[RPBE//rev-vdW-DF2] reaction Ru(PhEt)(chd)* → Ru(cyclo[CH2CHCHCHCHCH])(PhEt)* + H* on Ru(0001) precovered with 0.6 PhEt per nm², 1.59 nm² cell, PhEt: ethylbenzene, chd: 1,3-cyclohexadiene: ΔE_a,app (covered − clean), with gas-phase reference states = 0.44 eV
[optB88-vdW//rev-vdW-DF2] reaction Mo(C6H6)2* + O* → Mo(cyclo[CCHCHCHCHCH])(C6H6)* + OH* on Mo(110) precovered with 4.6 O per nm², A = 1.75 nm² (remark: the same calculation in rev-vdW-DF2 missed its lab check on clean surfaces' barriers; the clean surface's cell may differ in width): ΔE_a,app (covered − clean), with gas-phase reference states = 0.51 eV
[RPBE//rev-vdW-DF2] elementary step BH* → B* + H* on F/Rh(111) (F precoverage 13.9 nm⁻²), A = 1.01 nm² (remark: only an estimate, as no saddle converged): ΔE_a,app (covered − clean), with gas-phase reference states = 3.21 eV